Calculated properties

r²SCAN predicts that the (100) surface of Sc3CoIn2 (space group P4/mmm) (ending in half a plane of Sc over CoIn2) has a work function of 3.1 eV.

r²SCAN predicts that the CaRh2Si2(101) surface (space group I4/mmm, #139) (Ca-terminated, with Rh beneath) has a work function of 2.5 eV.